Computed values

monoclinic ZrO2 (P21/c), Pt on Zr's site, charge +1, spin 1/2, about C1 symmetry, nucleus: Zr with 7 O at 2.04 to 2.34 Å, 2.34 Å from the atom with the most spin / r2SCAN on HSE06 geometries (remark: hardly checked against measurements for such a metal; the isotropic part lacks core polarization; in a test radical the isotropic part was over 25% off the all-electron value) / axial ⁹¹Zr hyperfine coupling b (A∥ = a + 2b): 0.28 MHz
ordered Hf0.5Zr0.5O2 (#7), defect pair of a F-on-O substitution and an Al-on-Hf substitution (FO–AlHf), polar orthorhombic phase, Hf and Zr in alternate (001) planes, charge -1, spin 1/2, on the O site with 2 Hf and 1 Zr at a mean 2.11 Å, about C1 symmetry, nucleus: Zr with 7 O at 2.04 to 2.30 Å, 3.55 Å from the atom with the most spin / PBEsol on HSE06 geometries (remark: hardly checked against measurements for such a metal; the orbital term is left out, and may be large; the isotropic part lacks core polarization) / axial ⁹¹Zr hyperfine coupling b (A∥ = a + 2b): 0.58 MHz